Calculated properties

Task: estimate the CHGNet 0.3.0 (machine-learned potential) result for hexagonal Y3RhAgPdGa3 (space group P-6) (+0.75% uniaxial strain parallel to [11-20]).
Answer: volume 20.5 Å3/atom

Task: estimate the PBEsol result for rhombohedral Ni3Te4 (space group R-3m) (under 5 GPa pressure).
Answer: volume 18.6 Å3/atom

Task: estimate the r2SCAN result for tetragonal Ti2Co4AlCu (space group P4/mmm) (under 10 GPa pressure).
Answer: volume 11.2 Å3/atom

Task: estimate the MACE-MPA-0 (machine-learned potential) result for trigonal CdZn7O8 (space group P3m1).
Answer: volume 12.9 Å3/atom